First-principles data

[r²SCAN] non-crystalline InGaZnO₄, O atom (bonded to 2 In, 1 Ga and 1 Zn; 2.79 Å from the defect) at an O vacancy holding one H (charge -1; as H on metal; the missing O was bonded to 1 In, 2 Ga and 1 Zn; nearest metals Ga at 1.8 Å, Ga at 2.1 Å, In at 2.3 Å, Zn at 2.4 Å and In at 3.7 Å) (remark: such values missed their lab check; a learned potential made the glass; metals trap two of the electrons, and in HSE06 such forms are almost never as stable as charge +1): ¹⁷O quadrupole coupling constant (C_Q) = 2.62 MHz, quadrupole asymmetry parameter η = 0.27
[HSE06-D3(BJ)//r2SCAN+rVV10] Si(100)-(2×1), with one OH and one H on each dimer, and every OH on the same side of the row, reaction Si-H* + SiMe3(NMe2) → Si-SiMe3* + HNMe2 (SiMe3(NMe2) = (dimethylamino)trimethylsilane), 1.18 nm² cell (remark: not checked against measurements): energy change of reaction from isolated reactants to adsorbed products = -0.47 eV, reaction energy from the separated reactants to the separated products = -0.15 eV, energy cost of desorbing the volatile by-product = 0.32 eV
[ωB97X-D3(BJ)] gaseous Ru(PMe3)⁺, quartet, cation of: (trimethylphosphine)ruthenium: interatomic distance d(Ru-P) = 2.295 angstrom
[ωB97M-V/SMD//B3LYP-D4] aqueous-phase reaction of OH⁻ with SiH₂(OH)-SiH₃ (Si cluster model) that breaks the Si-Si bond, plus 3 explicit H2O, etchant conc. 1 M, proceeding associatively (remark: this method missed its lab check): contribution of the gas-phase electronic energy to Δ‡G at T = 25 °C = 36.1 kJ/mol, continuum solvation correction ΔΔG_solv to the free-energy barrier at 25 °C = 8.5 kJ/mol, ΔZPE‡ at 25 °C = -1.9 kJ/mol, thermal enthalpy correction to ΔG‡ (excluding ZPE) at 25 °C = -4.9 kJ/mol, entropy term (-TΔS) of the free energy barrier at 25 °C = 12.2 kJ/mol
[HSE06 ΔSCF on r2SCAN geometries] m-HfO₂, oxygen interstitial (Oᵢ), charge -2, atom: Hf with 8 O at 2.05 to 2.36 Å, 2.1 Å from the defect (remark: such values missed their lab check, which had only other elements; the frozen core may make Hf's shifts 10 to 20% too large): ΔEB(Hf 4f) relative to the perfect crystal = -0.67 eV
[ωB97M-V//ωB97X-D3(BJ)] gas-phase dissociative electron attachment e⁻ + Ti(OMe) → Ti + OCH3⁻ (remark: not checked against measurements; a ground state's spin is unsure): thermodynamic threshold (T = 0 K) = 2.33 eV
[rev-vdW-DF2//r2SCAN+rVV10] bare Al(111), reaction RuCp2 → Ru(C5H5)* + C5H5* (dissociative adsorption), 1.10 nm² cell (remark: r2SCAN+rVV10 missed its lab check on barriers; a higher saddle may lie on the way): surface reaction barrier from the adsorbed reactant, E_act = 1.08 eV, TS energy vs. separated reactants = 0.55 eV, reverse activation barrier Ea(rev) = 2.13 eV, overall energy barrier (largest rise from any state to a later one) = 1.08 eV
[optB88-vdW//rev-vdW-DF2] reaction AlH(N(CH3)2)2* → AlH(N(CH3)2)* + N(CH3)2* on Al-terminated RuAl(100) (remark: this method puts whole depositions too far uphill): reaction energy at infinite separation of the adsorbed species = 0.86 eV
[rev-vdW-DF2//r2SCAN+rVV10] otherwise H-passivated Si(001)-2×1 surface, reaction SiCl4(g) → SiCl3* + Cl* (dissociative adsorption; SiCl3 goes to the Ge atom and Cl to the Si atom) at the two atoms of one dimer (bare Si and bare Ge), periodic surface cell, 2.36 nm² (remark: r2SCAN+rVV10 missed its lab check on barriers): surface reaction barrier from the adsorbed reactant, E_act = 0.37 eV, TS energy vs. separated reactants = -0.03 eV, reverse activation barrier Ea(rev) = 2.13 eV, overall energy barrier (largest rise from any state to a later one) = 0.37 eV
[PBEsol ΔSCF on r2SCAN+rVV10 geometries] hydroxylated α-Al2O3(0001), with 15.3 bridging OH per nm², surface O atom (bonded to H and 2 Al, and to Hf of the adsorbate; 0.1 Å above the adsorbate-free surface's top heavy atom; one of 2 alike) beside the adsorbed product of the step O-H* + Hf(OMe)4 → O-Hf(OMe)3* + MeOH, coverage 0.73 per nm² (remark: its lab check passed, but had no case like this; the product may have lower forms): binding energy Eb of the oxygen 1s level with respect to the vacuum level of the surface without adsorbates (calibrated to one measured line) = 536.25 eV, O 1s binding energy shift relative to the substrate peak = 1.91 eV
[HSE06-D3(BJ)//r2SCAN+rVV10 with a CCSD(T) cluster correction] Cl/NH-terminated β-Si₃N₄(0001) (6.0 Cl/nm², 6.0 NH/nm²), etch step (*N)2(*NH)SiCl + HF(g) → (*N)2(*NH)SiF + HCl(g) (HF replacing Cl), supercell cross-section 1.50 nm² (remark: r2SCAN+rVV10 missed its lab check on barriers): E(TS) − E(adsorbed reactants) = 1.96 eV, ETS (relative to separated reactants) = 1.83 eV, Ea,rev (from adsorbed products) = 2.61 eV
[ωB97M-V//ωB97X-D3(BJ)] the gas-phase dissociation VO2Br⁺ → VO2 + Br⁺ (remark: not checked against measurements; unsure, as CCSD(T) disagrees): energy change on dissociation at 0 K = 4.43 eV